{"compound": "monoclinic Sc6Se3TeO2", "space_group": "C2/m, No. 12", "method": "SevenNet-l3i5 (machine-learned potential)", "bulk modulus [GPa]": 105}
{"compound": "orthorhombic Zn3Hg2CdTe6", "space_group": "Pmm2, No. 25", "method": "PET-OMat-S+D3(BJ) (machine-learned potential)", "bulk modulus [GPa]": 43}